Cl3 I1 In2 Na1 Tl1 (Pm, monoclinic) / PBEsol / vt (polycrystal) 1.244 km/s / Debye characteristic temperature from elastic data 134.1 K
Ga5Al3NSb7 (Pmm2) / HSE06 / calculated band gap 0.00 eV
Ca1 Pd1 Sn2 (Cmcm, orthorhombic), at 4 GPa / PBEsol / average volume per atom 21.5 Å3/atom
O7 Ta1 Y3 (Cmcm, orthorhombic) / HSE06 / calculated band gap 5.07 eV
Al1 As1 Au3 Sb1 (P21/m, monoclinic) / PBEsol / average volume per atom 19.5 Å3/atom
ZrPd5Ga (P4/mmm), +2% uniaxial strain along [001] / HISS / calculated band gap 0.00 eV
Mn1 Mo7 (P4/mmm, tetragonal) / LDA / N(E) within ~0.2 eV of EF 0.893 states/eV per atom / spin polarisation near the Fermi level 9.23 % / max. atomic spin moment ms 0.406 μ_B
CoNiF5 (C2/c) / PBE+U / lattice parameter along the a axis 8.451 Å / unit cell dimension b 6.261 Å / cell parameter along the c axis 7.353 Å / conventional unit cell angle β 115.6 °
Sc2ZrTiCo4 (P4/mmm), +2.4% biaxial strain in the (100) plane / r²SCAN+rVV10 (remark: doubtful) / N(E) within ~0.2 eV of EF 0.395 states/eV per atom / spin polarisation near the Fermi level 59.24 % / max. atomic spin moment ms 1.320 μ_B / total energy per atom referenced to zero strain 13.06 meV/atom / average in-plane normal stress (+ tensile, − compressive) 5.582 GPa
Fe1 In5 Rh4 (P4/mmm, tetragonal) / TM (remark: doubtful: it includes the strain energy of another functional's geometry) / formation enthalpy -0.38 eV atom⁻¹
Rb2FeO4 (rubidium ferrate) (Cmcm, orthorhombic) / PET-OMat-S (machine-learned potential) / average volume per atom 21.0 Å3/atom
Cu2 Nb5 (I4/mmm, tetragonal) / PET-OMat-S (machine-learned potential) / C44 11.21 GPa / isotropic Poisson ratio (VRH) 0.429 / polycrystalline longitudinal elastic wave velocity vl 4.774 km/s / vt (polycrystal) 1.678 km/s / Debye characteristic temperature from elastic data 222.2 K
Ga1 Mn1 Os6 (P-6m2, hexagonal) / LDA / lowest zone-center optical phonon frequency (negative if imaginary) 59.04 cm^-1
C20H20S2 (P-1), at 1 GPa / LDA (remark: doubtful) / hole effective mass (harmonic mean over directions) 2.839 m₀
C15 CaPt2 / r²SCAN / crystallographic density Dx 12.72 g/cc / mean NN distance 2.864 Å / lattice parameter along the a axis 7.660 Å / Pt-site bond length averaged over the 6 nearest neighbours 2.708 Å; vs experimental value: a = 7.598 Å (Cu2Mg type)
B1 N1 Ti2 (Cmcm, orthorhombic), +1.5% uniaxial strain along [010] / PBEsol / average volume per atom 10.0 Å3/atom